DFT results

Within RPBE, diffusion of the pair of substitutional Cl and a vacancy on Ni sites along the Σ9 (221)[1-10] symmetric tilt grain boundary in CsCl-type NiAl (remark: not checked against measurements; the defect's lowest form includes an antisite, and might come apart) is found to have a segregation energy from the same defect in bulk NiAl (negative if bound) of -1.36 eV.
Within GGA-PBEsol, diffusion of the interstitial N along the coincidence interface of NiAl(110) with Ta-terminated WC-type TaN(0001) (matched at 13:20 surface cells, rotated by 16.1°, TaN strained by 1.5% and -0.6%) (remark: the same calculation in r2SCAN missed its lab check; an idealized interface) is found to have a segregation energy from the same defect in bulk NiAl (negative if bound) of -2.79 eV.